DFT results

r2SCAN+rVV10 gives amorphous HfO2 with 7.5 HCl nm⁻² adsorbed on the clean surface (surface unit cell of 1.20 nm²) (remark: a rebuilt layer, which a real surface needn't reach; from a provisional projection; one patch of a glass that a learned potential made) an average O-Hf back-bond ICOHP before surface modification (bonds that stay intact, surface O that receives 1 added H) of -5.07 eV and a ⟨ICOHP⟩ of intact O–Hf backbonds, after modification, surface O with 1 added H of -3.58 eV.